Relaxed structures from a DFT study of these cases:
- N on Si's site with added H near the interface of Si3N4 on Si(001)
- N on Si's site near the interface of Si3N4 on Si(001)

They can include metastable forms and reference structures, such as a clean host or a free molecule. Learned potentials proposed many of the starting structures, and made any amorphous part.

A periodic cell (H19N73Si162, charge -1, net moment 1 μB), relaxed in r2SCAN:
254
Lattice="11.5491 0 0 0 11.5491 0 0.5542 0.4135 28.1478" pbc="T T T"
N 6.865 3.538 0.025
Si 6.569 8.956 0.042
N 11.408 5.034 0.083
N 6.57 10.643 0.127
H 0.117 5.997 0.264
N 4.041 3.94 0.461
N 4.166 0.231 0.576
Si 9.722 0.467 0.787
Si 9.93 4.569 0.975
Si 9.723 8.473 0.968
Si 2.484 3.468 1.14
Si 5.643 3.808 1.209
Si 2.557 11.528 1.239
Si 2.819 7.742 1.317
Si 5.656 11.425 1.412
Si 5.213 7.848 1.542
Si 9.973 2.383 2.207
Si 2.13 5.68 2.33
Si 9.775 6.403 2.364
Si 5.886 5.822 2.497
Si 9.634 10.221 2.467
Si 5.997 1.933 2.573
Si 2.17 9.651 2.573
Si 2.272 1.82 2.701
Si 5.719 9.691 2.926
Si 8.042 2.189 3.713
Si 0.189 6.078 3.683
Si 0.204 2.175 3.777
Si 7.877 6.071 3.753
Si 0.101 9.91 3.751
Si 3.968 5.794 3.877
Si 7.83 9.874 3.938
Si 4.15 1.954 4.051
Si 3.844 9.756 4.217
Si 0.184 4.139 5.096
Si 7.935 4.109 5.104
Si 0.167 7.951 5.115
Si 0.167 0.252 5.175
Si 7.896 0.299 5.207
Si 7.86 7.91 5.215
Si 4.049 3.955 5.294
Si 3.952 7.721 5.31
Si 4.007 0.147 5.486
Si 6.027 4.066 6.546
Si 9.832 4.105 6.506
Si 9.813 7.892 6.525
Si 9.812 0.22 6.576
Si 2.061 4.066 6.55
Si 2.011 7.874 6.588
Si 5.946 7.865 6.573
Si 2.01 0.233 6.672
Si 6.019 0.216 6.668
Si 9.814 2.192 7.892
Si 2.045 5.971 7.944
Si 5.981 5.97 7.942
Si 9.816 6.001 7.927
Si 2.055 9.792 7.945
Si 5.989 9.78 7.944
Si 9.809 9.807 7.909
Si 2.035 2.187 7.967
Si 5.983 2.18 7.961
Si 4.011 6.015 9.245
Si 4.021 9.783 9.243
Si 4.009 2.196 9.264
Si 7.917 2.197 9.296
Si 11.681 2.199 9.329
Si 7.895 6.004 9.308
Si 11.709 5.99 9.336
Si 7.906 9.778 9.307
Si 11.7 9.786 9.321
Si 4.018 0.188 10.507
Si 7.918 0.222 10.567
Si 11.693 0.217 10.591
Si 4 4.136 10.623
Si 7.901 4.111 10.697
Si 11.697 4.107 10.726
Si 4.018 7.893 10.68
Si 7.878 7.886 10.732
Si 11.729 7.887 10.743
Si 5.951 0.226 11.826
Si 2.106 0.215 11.863
Si 2.109 4.178 12.033
Si 5.92 4.174 11.979
Si 9.8 11.707 11.969
Si 9.797 4.08 12.103
Si 9.799 7.803 12.109
Si 2.128 7.921 12.114
Si 5.919 7.916 12.088
Si 2.36 2.144 13.147
Si 5.68 2.153 13.11
Si 9.803 2.072 13.309
Si 9.797 9.781 13.346
Si 5.932 9.964 13.301
Si 2.124 9.957 13.353
Si 5.868 6 13.51
Si 9.807 5.923 13.607
Si 2.166 6.021 13.557
N 4.028 2.218 13.746
Si 7.692 2.009 14.495
Si 0.345 2.023 14.556
H 4.034 2.844 14.567
Si 7.853 9.764 14.66
Si 11.723 9.796 14.691
Si 4.049 10.378 14.675
Si 7.782 5.838 14.899
Si 11.801 5.915 14.974
Si 4.036 6.088 15.044
Si 4.122 8.415 15.907
Si 7.819 11.723 15.933
Si 11.677 11.728 16.002
Si 7.815 3.712 16.073
Si 11.797 3.763 16.107
Si 7.76 7.867 16.113
Si 11.854 7.978 16.22
Si 4.022 0.626 16.397
Si 4.002 3.08 16.816
H 9.614 9.779 17.133
Si 9.806 3.153 17.244
Si 9.699 0.682 17.257
Si 9.739 8.286 17.277
Si 5.898 8.509 17.448
Si 2.37 8.664 17.395
Si 6.058 11.64 17.495
Si 1.965 11.739 17.475
Si 6.211 3.069 17.727
Si 1.807 3.16 17.826
N 6.109 10.06 18.246
N 2.086 10.193 18.303
N 2.77 7.401 18.538
N 6.473 1.436 18.564
N 1.47 1.528 18.563
H 6.319 6.532 18.632
N 5.652 7.3 18.678
N 9.81 3.967 18.869
H 11.59 7.133 18.892
H 6.868 10.001 18.938
N 6.674 4.27 18.967
N 1.35 4.44 18.979
N 4.033 5.057 19.445
Si 4.183 6.787 19.378
Si 9.889 11.136 19.405
Si 1.36 7.293 19.533
N 11.102 9.874 19.459
Si 9.803 8.686 19.592
Si 8.248 4.033 19.697
Si 11.33 4.198 19.772
Si 1.215 10.105 19.82
Si 0.683 1.293 20.126
N 8.704 10.034 20.092
Si 5.383 4.249 20.185
Si 6.485 1.635 20.287
Si 2.491 4.852 20.263
N 10.575 0.795 20.353
H 9.959 1.577 20.549
N 1.609 8.684 20.564
N 5.136 2.65 20.71
N 7.855 2.608 20.686
N 0.45 2.867 20.692
N 1.765 6.293 20.811
H 4.01 10.217 20.886
N 1.542 11.479 20.869
N 9.306 7.745 20.988
N 8.405 5.043 21.1
H 6.117 8.619 21.079
N 4.171 7.148 21.169
N 10.964 5.053 21.273
Si 2.588 7.689 21.524
N 6.021 0.526 21.561
H 6.526 5.757 21.579
Si 8.348 9.193 21.591
N 5.796 5.061 21.665
Si 9.612 6.14 21.683
N 3.104 4.34 21.819
N 6.623 9.18 21.765
N 3.994 10.374 21.896
Si 8.3 3.604 22.036
Si 11.25 3.486 22.071
Si 4.89 1.762 22.167
Si 4.303 5.678 22.199
Si 2.65 11.442 22.242
Si 5.707 10.538 22.316
N 3.174 1.544 22.375
N 9.786 2.806 22.44
H 11.606 8.725 22.446
Si 2.512 3.08 22.843
H 11.035 11.558 22.802
N 11.319 7.963 23.05
N 2.427 8.057 23.115
N 0.829 3.028 23.234
N 8.976 9.535 23.223
N 9.301 6.41 23.423
N 7.977 3.81 23.748
N 5.445 2.017 23.826
Si 9.828 8.081 23.824
N 2.113 10.817 23.827
N 10.904 11.518 23.814
N 8.227 0.938 23.868
Si 9.098 2.416 23.94
N 4.234 5.931 23.908
Si 1.114 7.414 23.928
N 6.059 10.8 24.023
N 1.368 5.771 24.083
Si 9.239 11.075 24.173
H 4.449 7.906 24.253
Si 2.678 9.224 24.321
Si 6.591 0.864 24.445
N 3.093 3.513 24.38
H 0.607 5.254 24.512
Si 8.402 5.33 24.491
Si 2.838 5.189 24.735
N 4.309 8.804 24.709
Si 0.812 11.527 24.776
Si 11.981 2.728 24.851
N 7.053 6.304 24.895
Si 5.507 5.633 25.015
N 10.275 2.494 25.108
Si 4.478 2.787 25.072
N 1.412 8.411 25.33
Si 5.561 9.755 25.305
N 1.3 1.474 25.539
N 10.105 8.391 25.553
N 5.25 4.133 25.793
N 11.952 4.077 25.903
N 8.821 10.832 25.855
N 9.132 4.895 26.024
N 11.902 10.701 26.148
N 6.583 1 26.191
N 3.934 1.725 26.319
Si 10.315 3.724 26.265
N 6.989 8.838 26.291
Si 11.674 9.024 26.262
Si 8.829 9.221 26.352
N 2.821 5.334 26.477
Si 6.772 7.074 26.45
N 4.755 10.569 26.539
N 5.197 6.516 26.568
Si 2.315 1.714 26.94
Si 5.045 0.628 27.003
H 4.033 10.037 27.007
Si 8.013 11.937 27.027
Si 4.447 5.061 27.065
Si 1.424 4.576 27.153
H 10.279 3.274 27.654
Si 8.591 5.091 27.687
N 7.792 6.586 27.699
Si 12.008 11.072 27.823
N 9.043 1.337 27.889
N 2.063 3.182 27.934
H 2.994 8.346 28.035
N 11.614 9.241 28.031
N 2.047 11.882 27.997
H 7.756 2.983 28.116
H 8.385 7.318 28.079
N 8.85 9.001 28.063

A periodic cell (H19N73Si162, charge -1, net moment 1 μB), relaxed in r2SCAN:
254
Lattice="11.5491 0 0 0 11.5491 0 0.5542 0.4135 28.1478" pbc="T T T"
N 6.863 3.53 0.026
Si 6.567 8.948 0.042
N 11.403 5.029 0.089
N 6.564 10.635 0.125
H 0.111 5.991 0.274
N 4.039 3.935 0.461
N 4.16 0.217 0.576
Si 9.717 0.457 0.794
Si 9.925 4.557 0.978
Si 9.723 8.466 0.967
Si 2.482 3.461 1.143
Si 5.641 3.797 1.211
Si 2.551 11.517 1.24
Si 2.817 7.725 1.324
Si 5.65 11.41 1.414
Si 5.213 7.832 1.543
Si 9.969 2.368 2.213
Si 2.127 5.664 2.341
Si 9.771 6.389 2.372
Si 5.885 5.806 2.506
Si 9.633 10.202 2.479
Si 5.992 1.917 2.573
Si 2.163 9.633 2.579
Si 2.269 1.806 2.701
Si 5.719 9.673 2.932
Si 8.036 2.163 3.717
Si 0.184 6.052 3.696
Si 0.202 2.148 3.781
Si 7.874 6.046 3.765
Si 0.095 9.877 3.769
Si 3.966 5.77 3.886
Si 7.83 9.842 3.953
Si 4.146 1.929 4.053
Si 3.841 9.729 4.223
Si 0.18 4.107 5.105
Si 7.929 4.077 5.112
Si 0.157 7.913 5.143
Si 0.163 0.226 5.184
Si 7.891 0.272 5.214
Si 7.858 7.876 5.24
Si 4.045 3.925 5.299
Si 3.947 7.693 5.324
Si 4.003 0.121 5.49
Si 9.826 4.059 6.513
Si 9.806 0.189 6.585
Si 2.058 4.028 6.559
Si 6.02 4.028 6.556
Si 2.009 7.837 6.61
Si 5.938 7.829 6.595
Si 9.805 7.835 6.568
Si 2.006 0.202 6.68
Si 6.013 0.185 6.675
Si 9.807 2.156 7.914
Si 9.802 9.777 7.918
Si 5.975 2.144 7.975
Si 2.032 2.151 7.981
Si 2.042 5.924 7.959
Si 5.973 5.924 7.958
Si 9.808 5.918 7.971
Si 2.053 9.764 7.959
Si 5.979 9.752 7.958
Si 4.003 2.149 9.283
Si 7.905 2.15 9.317
Si 11.68 2.154 9.348
Si 7.87 5.915 9.347
Si 4.005 5.961 9.265
Si 7.9 9.748 9.314
Si 4.015 9.764 9.265
Si 11.692 9.755 9.326
Si 11.719 5.904 9.37
Si 4.011 0.16 10.554
Si 7.899 0.185 10.593
Si 11.696 0.18 10.614
Si 3.993 4.079 10.654
Si 7.888 7.835 10.707
Si 11.703 7.836 10.715
Si 4.01 7.851 10.672
Si 7.843 4.022 10.774
Si 11.737 4.022 10.798
Si 2.096 0.195 11.91
Si 5.945 0.208 11.877
Si 5.938 7.868 12.041
Si 9.793 11.683 11.975
Si 2.173 4.03 12.142
Si 5.838 4.023 12.098
Si 9.79 4.047 12.12
Si 9.791 7.779 12.105
Si 2.091 7.874 12.064
Si 5.572 2.013 13.344
Si 9.798 2.049 13.317
Si 9.791 9.758 13.345
Si 2.106 9.879 13.315
Si 5.933 9.886 13.264
Si 2.445 2.006 13.37
Si 2.103 5.986 13.511
Si 5.91 5.967 13.47
Si 9.796 5.908 13.609
N 4.016 1.753 14.191
Si 7.701 2.005 14.521
Si 0.323 2.011 14.585
Si 7.842 9.758 14.646
Si 4.04 10.319 14.585
Si 11.72 9.788 14.681
Si 4.021 6.327 14.817
Si 7.781 5.847 14.92
Si 11.782 5.917 14.986
H 3.974 4.31 15.925
Si 4.107 8.445 15.885
Si 7.823 11.717 15.932
Si 3.992 0.895 15.977
Si 11.653 11.718 16.009
Si 7.817 3.725 16.082
Si 11.783 3.771 16.112
Si 7.753 7.888 16.123
Si 11.846 7.989 16.221
Si 3.984 3.143 16.908
H 9.61 9.787 17.127
Si 9.686 0.683 17.261
Si 9.803 3.16 17.259
Si 9.737 8.296 17.282
Si 5.953 11.753 17.347
Si 2.017 0.266 17.369
Si 5.868 8.564 17.416
Si 2.37 8.699 17.372
Si 6.194 3.144 17.734
Si 1.803 3.223 17.836
N 5.95 10.166 18.131
N 2.144 10.265 18.235
N 6.384 1.488 18.512
N 1.514 1.573 18.522
N 2.781 7.438 18.52
H 6.37 6.682 18.715
N 5.648 7.398 18.694
N 9.813 3.994 18.871
H 11.596 7.181 18.893
H 6.649 10.159 18.881
N 6.68 4.327 18.977
N 1.341 4.499 18.985
Si 4.19 6.843 19.386
N 11.139 9.893 19.417
Si 9.915 11.148 19.387
N 4.038 5.116 19.459
Si 1.372 7.342 19.52
Si 9.834 8.703 19.593
Si 8.249 4.061 19.692
Si 11.332 4.23 19.775
Si 1.26 10.158 19.76
Si 0.717 1.326 20.085
N 8.745 10.051 20.097
Si 6.459 1.663 20.246
Si 5.386 4.297 20.194
N 10.612 0.819 20.309
Si 2.488 4.908 20.266
H 9.991 1.598 20.504
N 1.651 8.745 20.527
N 7.85 2.616 20.652
N 5.133 2.693 20.706
N 0.464 2.89 20.674
N 1.763 6.351 20.809
N 1.577 11.519 20.827
H 4.013 10.248 20.873
N 9.318 7.755 20.983
H 6.131 8.654 21.047
N 8.41 5.049 21.106
N 4.178 7.191 21.177
N 10.969 5.064 21.284
N 6.012 0.553 21.533
Si 2.597 7.743 21.513
H 6.532 5.786 21.611
Si 8.361 9.209 21.581
N 5.792 5.097 21.681
Si 9.616 6.15 21.687
N 6.633 9.212 21.738
N 3.095 4.379 21.817
N 3.997 10.394 21.885
Si 8.306 3.596 22.018
Si 11.252 3.485 22.059
Si 4.895 1.79 22.158
Si 4.296 5.715 22.204
Si 2.655 11.47 22.225
Si 5.71 10.562 22.298
N 3.18 1.572 22.365
N 9.789 2.79 22.418
H 11.599 8.753 22.46
Si 2.514 3.105 22.833
H 11.03 11.57 22.799
N 11.316 7.974 23.044
N 2.42 8.086 23.105
N 0.831 3.037 23.226
N 8.974 9.541 23.222
N 9.301 6.418 23.424
N 7.988 3.81 23.732
N 5.446 2.028 23.822
Si 9.826 8.087 23.823
N 2.11 10.84 23.812
N 10.9 11.524 23.811
N 8.228 0.943 23.866
Si 9.105 2.416 23.926
N 4.225 5.952 23.915
Si 1.115 7.431 23.92
N 6.06 10.813 24.01
N 1.366 5.789 24.085
H 4.44 7.916 24.246
Si 9.236 11.078 24.173
Si 2.677 9.247 24.313
Si 6.592 0.875 24.444
N 3.091 3.528 24.375
H 0.601 5.275 24.512
Si 8.4 5.33 24.485
Si 2.833 5.202 24.739
N 4.307 8.817 24.697
Si 11.988 2.739 24.845
Si 0.809 11.538 24.772
N 7.05 6.303 24.892
Si 5.501 5.64 25.015
N 10.281 2.503 25.093
Si 4.474 2.794 25.069
N 1.413 8.429 25.321
Si 5.562 9.764 25.291
N 1.3 1.483 25.537
N 10.106 8.396 25.551
N 5.245 4.139 25.791
N 11.953 4.085 25.901
N 8.818 10.833 25.854
N 9.126 4.891 26.019
N 11.898 10.71 26.145
N 6.582 1.002 26.191
N 3.933 1.73 26.318
Si 10.315 3.726 26.258
N 6.989 8.837 26.286
Si 11.673 9.032 26.257
Si 6.773 7.074 26.448
Si 8.828 9.221 26.352
N 2.818 5.338 26.483
N 4.753 10.574 26.526
N 5.197 6.52 26.571
Si 2.313 1.715 26.941
Si 5.042 0.63 27.002
H 4.038 10.035 26.996
Si 8.008 11.934 27.029
Si 4.446 5.063 27.068
Si 1.422 4.577 27.156
H 10.275 3.263 27.643
Si 8.588 5.084 27.685
N 7.793 6.582 27.695
Si 12.004 11.073 27.822
N 9.039 1.328 27.896
N 2.06 3.182 27.936
H 2.99 8.325 28.042
N 11.611 9.243 28.026
N 2.043 11.881 27.995
H 7.756 2.976 28.117
H 8.388 7.311 28.078
N 8.85 8.997 28.062

A periodic cell (H19N73Si162), relaxed in r2SCAN:
254
Lattice="11.5491 0 0 0 11.5491 0 0.5542 0.4135 28.1478" pbc="T T T"
N 6.87 3.531 0.023
Si 6.566 8.95 0.041
N 11.407 5.029 0.092
N 6.558 10.639 0.115
H 0.121 5.99 0.275
N 4.049 3.934 0.46
N 4.168 0.228 0.571
Si 9.721 0.455 0.797
Si 9.926 4.564 0.978
Si 9.722 8.467 0.969
Si 2.492 3.458 1.142
Si 5.653 3.8 1.211
Si 2.56 11.519 1.235
Si 2.84 7.723 1.332
Si 5.659 11.417 1.41
Si 5.234 7.834 1.557
Si 9.982 2.37 2.215
Si 2.15 5.661 2.344
Si 9.787 6.392 2.382
Si 5.91 5.807 2.518
Si 9.651 10.202 2.488
Si 6.012 1.92 2.577
Si 2.191 9.638 2.578
Si 2.286 1.805 2.704
Si 5.746 9.682 2.936
Si 8.058 2.162 3.731
Si 0.213 6.054 3.697
Si 0.222 2.15 3.786
Si 7.901 6.052 3.791
Si 0.128 9.883 3.766
Si 3.99 5.77 3.894
Si 7.855 9.844 3.971
Si 4.167 1.93 4.056
Si 3.868 9.734 4.225
Si 0.219 4.109 5.111
Si 7.966 4.077 5.132
Si 0.215 7.922 5.136
Si 0.201 0.225 5.192
Si 7.93 0.272 5.238
Si 4.079 3.925 5.307
Si 3.985 7.7 5.326
Si 7.9 7.885 5.275
Si 4.037 0.123 5.498
Si 9.876 4.059 6.527
Si 9.856 0.181 6.606
Si 2.098 4.029 6.571
Si 6.053 4.03 6.57
Si 2.059 7.845 6.624
Si 5.962 7.837 6.617
Si 9.888 7.853 6.57
Si 2.047 0.205 6.694
Si 6.045 0.188 6.691
Si 9.88 2.151 7.927
Si 6.019 2.147 7.99
Si 2.085 2.153 7.999
Si 2.098 5.928 7.971
Si 6.004 5.926 7.976
Si 9.892 5.94 7.962
Si 2.112 9.771 7.982
Si 6.01 9.761 7.986
Si 9.896 9.771 7.958
Si 7.971 2.148 9.302
Si 4.052 2.153 9.312
Si 4.04 5.947 9.309
Si 7.947 5.96 9.299
Si 7.96 9.71 9.299
Si 4.051 9.786 9.323
Si 0.201 2.153 9.384
Si 0.242 5.904 9.394
Si 0.247 9.783 9.402
Si 8.019 11.695 10.53
Si 4.073 0.194 10.628
Si 0.306 0.223 10.72
Si 4.05 4.057 10.713
Si 7.975 4.079 10.681
Si 7.902 7.822 10.74
Si 4.036 7.851 10.703
Si 0.288 4.02 10.831
Si 11.758 7.827 10.754
Si 6.089 11.701 11.81
Si 6.014 4.103 11.986
Si 9.876 11.67 11.963
Si 2.25 0.303 12.133
Si 9.865 4.078 12.098
Si 5.934 7.834 12.103
Si 9.82 7.787 12.109
Si 2.136 7.853 12.122
Si 2.246 4.008 12.255
Si 6.153 2.074 13.092
Si 9.894 2.061 13.252
Si 2.086 9.865 13.347
Si 5.982 9.886 13.274
Si 9.809 9.762 13.352
Si 5.899 5.9 13.536
Si 9.809 5.926 13.599
Si 2.131 5.959 13.589
Si 2.35 2.133 13.773
H 5.003 1.988 14.012
Si 7.96 2.021 14.508
Si 11.753 2.021 14.638
Si 4.041 10.144 14.579
Si 7.866 9.745 14.669
Si 11.705 9.788 14.721
Si 7.805 5.856 14.92
Si 4.003 5.884 15.044
Si 11.757 5.93 14.995
N 3.399 2.153 15.282
Si 4.078 8.251 15.937
Si 7.821 11.731 15.902
Si 11.574 11.721 16.046
Si 3.824 0.558 16.056
Si 7.829 3.742 16.055
Si 11.657 3.8 16.113
Si 7.743 7.882 16.145
Si 11.814 7.985 16.248
Si 3.792 3.523 16.45
H 9.591 9.798 17.136
Si 9.62 0.684 17.307
Si 9.74 3.158 17.285
Si 9.712 8.309 17.308
Si 5.933 11.787 17.287
Si 5.841 8.555 17.42
Si 2.326 8.683 17.392
Si 1.914 11.786 17.421
Si 6.113 3.176 17.596
Si 1.722 3.293 17.756
N 5.907 10.2 18.055
N 2.085 10.247 18.263
N 6.256 1.542 18.437
N 1.536 1.629 18.503
N 2.737 7.433 18.538
N 5.607 7.441 18.737
N 9.76 4.003 18.871
N 6.595 4.31 18.899
N 1.287 4.529 18.948
H 6.407 6.846 18.93
H 11.551 7.189 18.907
H 6.54 10.207 18.862
N 3.979 5.095 19.401
Si 4.149 6.833 19.389
N 11.099 9.899 19.446
Si 9.884 11.159 19.421
Si 1.326 7.335 19.54
Si 9.791 8.717 19.612
Si 8.174 4.067 19.651
Si 11.285 4.248 19.762
Si 1.215 10.149 19.797
Si 0.723 1.36 20.075
N 8.71 10.072 20.123
Si 6.388 1.677 20.195
Si 5.325 4.283 20.15
N 10.616 0.857 20.277
Si 2.438 4.895 20.253
H 9.996 1.635 20.479
N 7.786 2.624 20.604
N 1.612 8.733 20.55
N 5.065 2.686 20.671
N 0.46 2.925 20.661
N 1.721 6.334 20.816
N 1.557 11.532 20.819
H 3.982 10.252 20.867
N 9.268 7.759 20.981
N 8.355 5.052 21.068
H 6.093 8.645 21.059
N 4.138 7.16 21.17
N 10.919 5.073 21.27
N 5.973 0.554 21.491
Si 2.564 7.723 21.525
N 5.751 5.079 21.63
H 6.501 5.756 21.573
Si 8.323 9.212 21.599
Si 9.562 6.15 21.672
N 6.596 9.21 21.742
N 3.067 4.37 21.798
N 3.968 10.393 21.88
Si 11.223 3.496 22.049
Si 8.268 3.591 21.981
Si 4.864 1.789 22.14
Si 4.268 5.692 22.197
Si 2.632 11.47 22.229
Si 5.681 10.57 22.288
N 3.151 1.571 22.36
N 9.756 2.782 22.37
H 11.588 8.764 22.481
Si 2.486 3.104 22.827
H 11.02 11.565 22.798
N 11.3 7.973 23.046
N 2.406 8.074 23.113
N 0.802 3.043 23.215
N 8.952 9.538 23.226
N 9.272 6.419 23.407
N 7.97 3.813 23.7
N 8.212 0.942 23.848
N 5.429 2.03 23.799
Si 9.809 8.084 23.823
N 2.089 10.834 23.808
N 10.885 11.521 23.808
Si 9.086 2.418 23.895
N 4.212 5.939 23.903
Si 1.096 7.427 23.929
N 6.04 10.823 23.997
N 1.348 5.784 24.09
H 4.435 7.924 24.232
Si 9.221 11.08 24.17
Si 2.663 9.243 24.316
Si 6.579 0.881 24.433
N 3.071 3.524 24.364
H 0.587 5.271 24.526
Si 8.379 5.329 24.47
Si 2.818 5.198 24.739
N 4.298 8.82 24.69
Si 11.973 2.739 24.839
Si 0.792 11.536 24.773
N 7.032 6.304 24.878
Si 5.486 5.639 25.009
N 10.262 2.516 25.061
Si 4.459 2.792 25.056
N 1.402 8.427 25.325
Si 5.553 9.769 25.284
N 1.285 1.482 25.532
N 10.094 8.393 25.548
N 5.234 4.135 25.779
N 8.807 10.835 25.848
N 11.939 4.076 25.907
N 9.109 4.894 26
N 11.886 10.709 26.147
N 6.577 1.01 26.179
Si 10.294 3.725 26.242
N 3.923 1.728 26.306
N 6.981 8.839 26.281
Si 11.662 9.03 26.26
Si 6.761 7.075 26.438
Si 8.819 9.223 26.35
N 2.812 5.329 26.481
N 4.747 10.579 26.52
N 5.186 6.516 26.563
Si 2.306 1.713 26.936
Si 5.04 0.635 26.995
H 4.037 10.039 26.996
Si 8.005 11.938 27.023
Si 4.442 5.056 27.064
Si 1.415 4.569 27.159
H 10.229 3.259 27.624
Si 8.587 5.09 27.674
N 7.785 6.584 27.683
Si 12.004 11.07 27.825
N 9.041 1.32 27.898
N 2.062 3.178 27.938
H 3.014 8.323 28.049
N 11.61 9.24 28.028
N 2.045 11.878 27.994
H 7.766 2.977 28.118
H 8.377 7.315 28.069
N 8.848 9.001 28.062
